{"compound": "GaCl3 on clean amorphous InGaZnO4", "system": "adsorbed as the whole molecule, 0.86 per square nanometre", "method": "r2SCAN+rVV10", "remark": "not checked against measurements; partly dissociated, with a bond stretched by over 18%; one small patch, and a learned potential made the glass; counts from the monomer, though the vapour can be largely dimers", "adsorption energy (negative if bound) [eV]": -3.21}